First-principles data

Al5Ag5La2 (Pmmm, no. 47), neutral Al vacancy (VAl) by r2SCAN -> net magnetic moment of the vacancy supercell relative to the pristine supercell 0.00 μ_B
Cd3TeS2 (Fdd2, no. 43) by G0W0 with spin-orbit coupling -> theoretical electronic band gap 1.82 eV
In2SiS (I-42d, no. 122) by HSE06+D3 -> atomic volume 26.1 A^3/atom
TiLu2O5 (Cmcm, no. 63), interstitial Zr atom (Zr_i) by the study of a defect in HSE06 (with r2SCAN's lattice and size correction) -> HSE06-calculated depth ΔE of the deepest defect level from the closer of Ec and Ev 1.36 eV
KGeIO6 (P312) by r2SCAN -> ΔEf -1.18 eV/atom
Ni2YSi2(104) (I4/mmm, no. 139), non-spin-polarized by r2SCAN -> surface energy σ 1.72 J/m²
Ru7Ba2O18 (P-1, no. 2), interstitial S atom (S_i) by r2SCAN (remark: with the framework broken) -> S binding energy (one added atom) -0.76 eV
Mg4TeSe2S (P-4m2, no. 115), substitutional Ag on the Mg site (AgMg) by the study of a defect (r2SCAN+rVV10, against HSE06's band edges, with one trapped carrier's self-interaction removed) -> formation energy of the defect with the Fermi level at mid-gap, under growth conditions that favour it 0.68 eV
Ca4N2S (Cmcm) by HSE06 -> theoretical direct gap Eg^dir 2.07 eV
As4Se3 (Pnma, no. 62), substitutional P on the Se site (PSe) by the study of a defect (r2SCAN+rVV10, against HSE06's band edges) -> formation energy of the defect with the Fermi level at mid-gap, under growth conditions that favour it 1.00 eV, defect formation energy at mid-gap on the lowest-energy site under the most favorable growth conditions 0.88 eV
Ge2AsTe6 (C2/c) by r2SCAN+rVV10 -> compression modulus 36 GPa
V2Hf3Ge3 (P63/mcm, no. 193) by r2SCAN+rVV10 -> max. atomic moment 1.32 μ_B, μ0M 0.00 T, spin polarization ratio at the Fermi energy (absolute value) 0.00 %, energetic preference for ferromagnetism over the lowest-lying alternative ordering -78 meV per magnetic atom
layered perovskite MgRb2F4 by r2SCAN+rVV10 -> density 4.06 g cm⁻³, energy above the convex hull of competing phases -8 meV per atom, cohesive energy Ec 4.42 eV/atom
Zn8TiSi7Sb16(110) (I-4, no. 82) by r2SCAN -> surface energy σ 0.77 J/m²
Zr4N5 (C2/m) by r2SCAN -> degree of elongation of the equilibrium particle shape 1.09, flatness of the Wulff polyhedron 1.033, percentage of total facet area from the dominant form in the equilibrium morphology 41 %, mean specific surface energy of the Wulff polyhedron 1.39 J/m², nanoparticle formation energy (size 5 nm) -1.686 eV/atom, degree of sphericity of the equilibrium crystal habit 0.87
Y4Pt3Ga (Pmm2), (001) surface by the study of adsorption in the RPA (on RPBE's orbitals and structures) -> RPA energy of CO bound to a single surface atom minus that at its lowest-energy other site -0.02 eV, energy of on-top H relative to its most favourable other adsorption site in the random phase approximation 0.19 eV
Zr2YN3(010) (Immm, no. 71) by r2SCAN (remark: on (010), next to N and Y) -> dissociation barrier of adsorbed H2 (r2SCAN) 0.45 eV, r2SCAN E_act for surface dissociation of H2 (gas-phase initial state) 0.354 eV, r²SCAN co-adsorption energy of adjacent H2 fragments 0.10 eV, r2SCAN TS energy for H2 dissociation relative to the gas-phase molecule and clean surface 0.35 eV
BiLu23Sr12O48 (Cm, no. 8) by r2SCAN -> ΔEf -3.52 eV/atom
CrBaTeO6 (C2, no. 5) by HSE06 -> net magnetization 0.00 Bohr magnetons per atom
PtLaSr2 (P4/nmm, no. 129) by revTPSS -> density 5.24 g cm⁻³, electronic density of states at the Fermi level N(EF) 0.63 per eV per atom
AgIn31S32 (Cm) by r2SCAN -> compression modulus 28 GPa
U3NaO8 (P-62m, no. 189) by r2SCAN -> ΔEf -3.35 eV/atom
Heusler AlNi2Sc by r2SCAN+rVV10 -> ΔEf -0.62 eV/atom
AlAg3Mg (P4/mmm, no. 123) by r2SCAN -> density 7.31 g cm⁻³, energy above the convex hull of competing phases 37 meV per atom, cohesive energy Ec 2.88 eV/atom, electronic density of states at the Fermi level N(EF) 0.23 per eV per atom